Computed values

Compound & Symmetry & Theory & Remark & Highest zone-center phonon frequency [cm⁻¹] \\
\hline
Nb$_2$TaTi & Pmmm & PET-OMAD-S (machine-learned potential) & without LO-TO splitting & 217 \\
O$_3$PbSi & R32 & PBE & without LO-TO splitting & 763 \\
CdMg2Bi2 & P-3m1 & SevenNet-l3i5 (machine-learned potential) & without LO-TO splitting & 184 \\
Ba$_4$HfO$_{12}$Pb$_2$Zr & P4/mmm & SevenNet-0 (machine-learned potential) & without LO-TO splitting & 718 \\
LaYGa2O6 & P4/mmm & MACE-MPA-0 (machine-learned potential) & without LO-TO splitting & 717 \\
ZrSi & Cmmm & r2SCAN & without LO-TO splitting & 322 \\
O$_2$SnTeTi & Pmm2 & LDA & without LO-TO splitting & 797 \\
γ-CuTi & - & PET-OMat-S (machine-learned potential) & without LO-TO splitting & 310 \\